Computed values

| crystal | space group | case | functional | remark | result |
|---|---|---|---|---|---|
| wurtzite AlN | P63mc | Ir on Al's site, net spin 1 μB at charge +1 and 2 μB at charge 0 | HISS | this method missed its lab check | (+/0) charge transition level above the VBM 2.62 eV; (+/0) charge transition level below the CBM 3.99 eV |
| reaction Rh(CH2CHCHCH2)(Cp)* → Rh(CH2CHCCH2)(Cp)* + H* on Rh(211) precovered with 1.7 (Cp) per nm² | - | A = 1.78 nm² | RPBE//rev-vdW-DF2 | the layer rearranges into a higher form than its reference, and a lower one may exist; the search may have missed a lower arrangement of the layer | transition-state energy referenced to the vapor-phase reactant 1.53 eV |
| transition state of the gas-phase ligand exchange Ni(tmeda)Cl2 + SiH2I2 → Ni(tmeda)ClI + SiH2ClI | - | triplet path; tmeda: tetramethylethylenediamine | ωB97X-D3(BJ) | - | forming Si–Cl bond length 2.24 angstrom; Mayer bond order (MBO) of the Si–Cl bond being formed 0.80 |
| Ga dangling bond with three N back-bonds and added SH near the SiO2 interface on the polar faces of GaN | - | 0.7 Å deep in GaN, interface 1, Ga-face (0001) GaN/SiO2 | DFT-HSE06 | one site in one model; the site was built around H, so may be tight; a lower structure may be missing; a nearby site is lower; a lower state of another sort isn't counted; its depth differs with its charge; not checked against measurements | SH-radical binding energy (bound if >0), q = +1 before and after binding 0.58 eV |
| an O vacancy with added N near the interface of orthorhombic Hf0.5Zr0.5O2(100) on amorphous SiO2 | - | 0.3 Å into the orthorhombic Hf0.5Zr0.5O2 from interface 1 | DFT-r2SCAN | one site in one model; the passivant doesn't stay bonded at the defect; includes a wider rearrangement of the stack; its depth differs with its charge; not checked against measurements | binding energy (positive if bound) relative to a free N atom (Fermi level at the VBM of orthorhombic Hf0.5Zr0.5O2) 5.27 eV |
| the reaction HCOOH* → HCOO* + H* on Mo(110) precovered with 6.2 O per nm² | - | 1.12 nm² cell | harmonic transition-state theory on r2SCAN+rVV10//rev-vdW-DF2 | the same calculation in rev-vdW-DF2 missed its lab check on clean surfaces' barriers; the barrier may be too high, as the path starts above the reactants' lowest state | 200 °C forward rate constant, log10(k/s⁻¹) 8.5; 300 °C forward rate constant, log10(k/s⁻¹) 9.5; 400 °C forward rate constant, log10(k/s⁻¹) 10.3 |
| interstitial O near the interface of amorphous Al2O3 on amorphous InGaZnO4 | - | 5.0 Å into the amorphous Al2O3 from interface 2, bonded to 1 O at charge +2, bonded to 3 Al at charge -2 | DFT-HSE06 | one site in one model; a metastable level; not converged with the cell's size; its depth differs with its charge; this method missed its lab check | charge transition level above the a-InGaZnO4 VBM for -1 → -2, at the fixed geometry of the initial charge state 3.38 eV; ionic relaxation energy in charge state -2 after a vertical transition from charge state -1 1.52 eV; charge transition level above the a-InGaZnO4 VBM for -2 → -1, at the fixed geometry of the initial charge state 0.47 eV; ionic relaxation energy in charge state -1 after a vertical transition from charge state -2 1.38 eV; mass-weighted distortion ΔQ (-1/-2) 3.0 amu^½ Å |
| thermal ALD of Ti5Si3 on Si/Ti-terminated Ti5Si3(0001) from Ti(N(CH3)2)2Cl2, then SiCl4, then H2 | - | doses: 10 Pa for 2 s then 100 Pa for 10 s then 100 Pa for 10 s, with 5 s purges | a mean-field microkinetic model on optB88-vdW//rev-vdW-DF2 (worse than guessing on published processes) | this model missed its lab check; growth from the precursor alone may be false; the model has no sink for the precursor's carbon, so any that stays limits growth; some by-products' volatility is assumed; no growth of Ti5Si3, with solid TiCl3 favoured; that may be false, as this functional puts deposition too far uphill | net growth per cycle (GPC) of Si at 100 °C 0.00 atoms/nm²; net growth per cycle (GPC) of Ti at 100 °C 0.00 atoms/nm² |
| non-crystalline Ta2O5 carrying 4.7 OH per nm² of surface | - | C atom (in C7H12HfNO; bonded to H, 2 C and Hf; one of 5 alike) of the adsorbed product of the step O-Hf(C5H5)(NMe2)2* + H2O → O-Hf(C5H5)(NMe2)(OH)* + HNMe2 (earlier: HfCp(NMe2)3 binds at O-H and loses NMe2 as HNMe2), at a coverage of 0.79/nm² | r2SCAN+rVV10 | one small patch, and a learned potential made the glass; the surface is metastable, as it has a lower form; the product may have lower forms | d(C–H) 1.08 angstrom; smallest bond length d(C–C) 1.41 angstrom; longest C–C bond length 1.42 angstrom; d(C–Hf) 2.49 angstrom; height above the topmost non-hydrogen atom of the adsorbate-free surface 0.4 angstrom |
| amorphous indium gallium zinc oxide with an atomic ratio of In:Ga:Zn = 5:1:6 | - | O atom (bonded to 2 In and 2 Zn; 3.02 Å from the defect) at an O vacancy with one H 2.6 Å away (charge -1; as H on metal; the missing O was bonded to 2 In and 2 Zn; the metals nearest to the vacant site are In at 1.6 Å, In at 1.9 Å, Zn at 2.6 Å, Zn at 2.7 Å and Zn at 2.9 Å) | LAK on r2SCAN geometries | such values missed their lab check; a learned potential made the glass; it may ionize in a larger cell; metals trap two of the electrons, and in HSE06 such forms are almost never as stable as charge +1 | C_Q (e²qQ/h) of ¹⁷O -1.86 MHz |
| p(2×2)-O on Ru(0001) at a quarter monolayer in hcp hollows | - | band of the C-H stretch of CH bonded to two C and Pt (4 modes per cell) at the reacting site after the step Pt(MeCp)Me3 → C9H15Pt* + H* (Pt(MeCp)Me3 dissociates at a C-H bond of the ring's methyl), simulation cell of 1.0 nm² | r2SCAN+rVV10 | such values missed their lab check in r2SCAN+rVV10; the product may have lower forms | harmonic vibrational frequency of the band's lowest mode 3213 cm^-1; harmonic wave number of the uppermost mode in the band 3237 cm^-1 |
| interstitial C near the interface of nitrided SiO2 on 4H-SiC(11-20) | - | 0.9 Å into the amorphous SiO2 from interface 2, bonded to 1 N at charge +2, bonded to 1 H + 1 O + 2 Si at charge -2, Fermi level at the VBM of 4H-SiC, against graphite | DFT-HSE06 | one site in one model; includes a wider rearrangement of the stack; the defect moves or rebonds away from this site; not checked against measurements | defect formation energy in charge state -2 11.02 eV |
| W(CO)6 adsorbed on the clean m-HfO2(001) surface | - | not dissociated, surface concentration 0.95E14 cm-2 | r2SCAN+rVV10 | the surface is metastable, as it has a lower form; a bond of the surface opens | deformation energy of the surface 4.26 eV; adsorbate preparation energy 3.46 eV; adsorbate-surface interaction energy E_int at the adsorbed geometry -10.05 eV; ΔEc,nl on adsorption (nonlocal dispersion term) -0.59 eV |
| SiICH2CHCH2* → CH2CHCH2* + SiI* on Co/Si-terminated CoSi2(110) | - | - | optB88-vdW//rev-vdW-DF2 | the same calculation in rev-vdW-DF2 missed its lab check; the surface itself rearranges | intrinsic activation energy of the surface step, from the adsorbed reactant 1.09 eV |
| ordered Hf0.5Zr0.5O2 | #2 | lead-on-zirconium substitution (PbZr), chemically ordered alloy | DD-RSH-CAM | a further charge may be stable | most positive stable charge 0.00 e; q_min (lowest stable charge state) -2 e |
| atomic Ge incorporated interstitially in silicon-rich a-SiN:H ([H] = 13 at.%) | - | total charge +4, EF halfway between the band edges, sample mean over cells with the metal at each cell's lowest-energy site | r2SCAN+rVV10 on r2SCAN geometries | not checked against measurements; the glass is a bond-switching model | solution energy relative to bulk Ge 7.27 eV; solution energy relative to an isolated Ge atom 3.21 eV |